Calculated properties

Q: What does HSE06 on r²SCAN+rVV10 geometries give for planar-constrained hexagonal h-AlN with 16.7% of the cations replaced by Sc (epitaxially strained to the (0001) plane of the wurtzite phase at +3% biaxial strain, single Al40Sc8N48 SQS) (remark: this method missed its lab check)?
A: The computed electronic band gap (counting any defect levels) is 3.28 eV.

Q: What does optB88-vdW//rev-vdW-DF2 give for the reaction Ru(C2H5)Cp(CO)2* + O* → Ru(C2H5)(CO)2* + cyclo[CH(O)CHCHCHCH]* on Ru(10-15) (remark: this method puts whole depositions too far uphill)?
A: The ΔE of reaction with adsorbates at infinite separation is -0.44 eV.

Q: What does optB88-vdW//rev-vdW-DF2 give for the elementary step AlH(CH3)F* + * → AlHF* + CH3* on Al-terminated Al3Ta(110) (remark: the same calculation in rev-vdW-DF2 missed its lab check)?
A: The activation barrier relative to the adsorbed reactant is 0.90 eV and the transition-state energy referenced to the vapor-phase reactant is -1.10 eV.

Task: estimate the DFT-PBEsol result for germanium solute at the Σ3[1-10](111) symmetrical tilt grain boundary in body-centered cubic molybdenum (0.69 nm² per solute atom) (remark: the same calculation in r2SCAN missed its lab check).
Answer: ΔE_seg for the most stable segregation site, bulk Mo substitutional reference (negative = attractive) -0.75 eV

Q: What does DFT-r2SCAN give for B20 CoSi?
A: The unit-cell edge length a is 4.3824 Å.
In the lab, it shows a = 4.438 Å (B20 (FeSi type)).

Q: What does DFT-HSE06 give for C on O's site in HfO2 (space group Pca21) (in its lowest form at each charge) (remark: the supercell may bias an open shell's anisotropy; not checked against measurements)?
A: The P_min (q = +1, EF at VBM), lowest principal value of the elastic dipole tensor Pij (P > 0 for expansion) is -8.2 eV, the middle principal elastic dipole moment at charge +1, Fermi level at VBM (sign convention: positive expands the crystal) is 9.0 eV and the maximum principal elastic dipole, charge +1, EF − E_VBM = 0 (positive for expansion) is 16.5 eV.

Task: estimate the HSE06 on r²SCAN geometries result for an In atom (neighbours O at 2.02, 2.08, 2.08 and 2.18 Å; nearest metal Ga at 3.32 Å; 4.49 Å from the defect) at an O vacancy holding one H (charge 0; as H on metal; the missing O was bonded to 1 In, 1 Ga and 1 Zn; nearest metals Ga at 1.6 Å, In at 1.8 Å, Ga at 2.6 Å, Ga at 3.5 Å and Ga at 3.6 Å) in amorphous InGaZnO4 (remark: not checked against measurements; a learned potential made the glass; the structure isn't a minimum in HSE06; this method's Ga and In couplings were 30 to 70% too small in two measured radicals; the isotropic part lacks core polarization; this form is never the stable one in HSE06).
Answer: isotropic hyperfine parameter a for In-115 37.6 MHz, ¹¹⁵In hyperfine coupling tensor principal component (smallest in magnitude) 35.2 MHz, principal ¹¹⁵In hyperfine coupling constant of intermediate magnitude 35.6 MHz and A_max(¹¹⁵In) (hyperfine principal value of largest magnitude) 41.9 MHz

Task: estimate the scalar-relativistic r²SCAN result for the K–Te pair (neutral atoms, isolated) (most stable electronic state found).
Answer: E(HOMO) at a distance of 0.6 Å -3.71 eV, E(HOMO) at a distance of 0.7 Å -3.23 eV, E(HOMO) at a distance of 0.8 Å -3.51 eV, E(HOMO) at a distance of 0.9 Å -4.53 eV, E(HOMO) at a distance of 1 Å -3.93 eV and E(HOMO) at a distance of 1.1 Å -2.85 eV